First-principles data

formula & space group & system & theory & remark & result \\
\hline
monoclinic Mg$_3$Zn$_2$CdO$_6$ & Pm, #6 & - & PBE0 & - & computed energy band gap 3.46 eV \\
monoclinic CsNaH$_2$O$_2$ & Pm, #6 & neutral Na self-interstitial, 48-site supercell & DFT-PBEsol & doubtful & net spin magnetisation per cell 0.213 μB; largest on-site spin moment 0.007 μB \\
orthorhombic Sn$_3$PbSSe$_2$Te & Pmmm, #47 & - & hybrid DFT (HSE06) & doubtful: the step to a band edge, which was taken from another method's bands, may not hold here & computed energy band gap 0.00 eV \\
Si2CGe & P-4m2 & neutral Si-on-Ge antisite, under -1% of biaxial strain in the (001) plane (on the ordered crystal's own axes), 32-atom cell, from the pure elements & DFT (LDA) & - & formation energy -0.18 eV \\
(11$\bar{2}$0)-oriented rhombohedral MgZnO$_2$ surface & R$\bar{3}$m, #166 & t$_{film}$ = 9.0 Å & DFT-PBEsol & - & γ$_{surf}$ 1.89 J m⁻² \\
rutile IrO$_2$ & - & neutral Ir vacancy defect, 24-site supercell & DFT-PBE & - & avg. 1NN radial relaxation around the defect (+ outward, − inward) 0.104 Å; largest displacement of a host atom 0.143 Å \\
monoclinic InGa$_5$Te$_6$ & Cm, #8 & atomically thin sheet, 1 layer thick & optB88-vdW & - & computed minimum direct band gap 1.409 eV \\
orthorhombic Al$_3$InN$_4$ & Pmmm, #47 & - & DFT (LDA) & - & mass per unit volume 5.656 g/cm^3; mean distance to the closest neighbouring atom 2.033 Å; unit-cell edge length a 2.941 Å; lattice constant b 4.219 Å; lattice parameter c 5.957 Å; mean separation ⟨d⟩ between aluminum and its 6 closest neighbors 2.074 Å \\
(100)-oriented monoclinic ZrTiGe$_2$Si$_2$ surface & C2, #5 & t$_{film}$ = 4.4 Å & DFT (r2SCAN) & doubtful: it includes the strain energy of another functional's geometry & γ$_{surf}$ 1.28 J m⁻² \\
(010)-oriented monoclinic SnGe$_2$Te$_3$ surface & Cm, #8 & t$_{film}$ = 4.2 Å & DFT-PBE & - & ionization energy 4.35 eV \\
TiTaGe2Si2 & F222 & - & DFT-PBEsol & - & D(E) averaged from about 0.2 eV below to about 0.2 eV above E$_F$ 0.284 states/eV per atom; G$_{VRH}$ 114.2 GPa; Young's modulus (Voigt–Reuss–Hill average) 277.5 GPa; Hill-averaged Poisson ratio 0.215; polycrystalline P-wave velocity 6.263 km/s; polycrystalline transverse sound velocity 3.772 km/s \\
TiNbC2 & P4/mmm & (110) surface, 6.6 Å film & DFT-PBE & - & vacuum work function 3.75 eV \\
(010)-oriented monoclinic CdAl$_2$SnSb$_4$ surface & Cm, #8 & t$_{film}$ = 11.2 Å & PET-MAD-S 1.6 (machine-learned potential) & - & γ$_{surf}$ 0.54 J m⁻² \\
CoNi3H4 & Pm-3m & - & vdW-DF-cx & - & net spin moment 0.10 μ_B/atom \\
SnGeN2 & Ima2 & - & HSE06@PBE & - & computed minimum direct band gap 2.174 eV \\
tetragonal BaO$_2$ & I4/mmm, #139 & - & HSE06@PBE & - & computed energy band gap 3.98 eV \\
monoclinic ZrSi$_2$N$_4$ & Pm, #6 & - & DFT-PBEsol & - & mass per unit volume 3.981 g/cm^3; mean distance to the closest neighbouring atom 1.791 Å; unit-cell edge length a 7.755 Å; lattice constant b 3.064 Å; lattice parameter c 7.810 Å; β (conventional cell) 113.9 ° \\
HfTiCo2Sb2 & R3m & (11-20) surface, 4.2 Å film & hybrid DFT (HSE06) & doubtful: the step to a band edge, which was taken from another method's bands, may not hold here & electron affinity (EA) 3.61 eV \\
monoclinic TaW$_2$Si$_6$ & C2/m, #12 & - & DFT (r2SCAN) & - & computed energy band gap 0.00 eV \\
MnZnCl4 & C2/m & - & rVV10 & - & volume per atom 22.2 Å³ per atom \\
cubic BaSr$_3$S$_4$ & Pm$\bar{3}$m, #221 & - & hybrid DFT (HSE06) & - & computed energy band gap 3.29 eV \\
TaNi3 & Pmmn & - & DFT-PBEsol & - & D(E) averaged from about 0.2 eV below to about 0.2 eV above E$_F$ 0.609 states/eV per atom \\
SnBi$_2$Te$_4$ & - & I on the Te site (6-fold site) in a sheet, 6.25% I-doped & DFT-PBEsol & doubtful: the moment doesn't fit the electron count, so bands are partly filled on this k-mesh & net spin magnetisation per cell 0.741 μB; largest on-site spin moment 0.025 μB \\
rhombohedral Tl$_2$O & R$\bar{3}$m, #166 & atomically thin sheet, 2-layer slab & rev-vdW-DF2 & - & cleaving energy 0.30 J m⁻² \\
TiW & Cmmm & (100) surface, 6.3 Å film & r2SCAN+SOC & - & vacuum work function 3.82 eV \\
orthorhombic PdNiSi$_2$ & Pmn2$_1$, #31 & - & DFT (LDA) & - & D(E) averaged from about 0.2 eV below to about 0.2 eV above E$_F$ 0.291 states/eV per atom \\
Cd2ZnTe3 & P3m1 & (11-20) surface, 6.7 Å film & PBE+D3(BJ) & doubtful: it includes the strain energy of another functional's geometry & γ$_{surf}$ 0.40 J m⁻² \\
orthorhombic MnFe$_2$ & Cmmm, #65 & - & PET-OMat-S (machine-learned potential) & - & G$_{VRH}$ 77.24 GPa; Young's modulus (Voigt–Reuss–Hill average) 202.0 GPa \\
L10 PdPt & P4/mmm & (101) surface, 13.5 Å film & DFT-PBEsol & - & mean distance to the closest neighbouring atom 2.733 Å; film thickness measured between the outermost atomic centers 11.31 Å; shortest interatomic distance 2.716 Å \\
rhombohedral Al$_4$PAs$_3$ & R3m, #160 & O on the P site, on 1 of 4 sublattice sites & r2SCAN0 & - & computed largest energy gap near the Fermi level 0.439 eV; computed energy gap between occupied and unoccupied states 0.000 eV \\
trigonal VZrCN & P3m1, #156 & - & DFT (r2SCAN) & - & D(E) averaged from about 0.4 eV below to about 0.4 eV above E$_F$ 0.443 states/eV per atom; spin polarization near E$_F$ 11.25 %; largest on-site spin moment 0.714 μB \\
LiCuBi2O6 & R32 & - & WC & - & volume per atom 12.8 Å³ per atom \\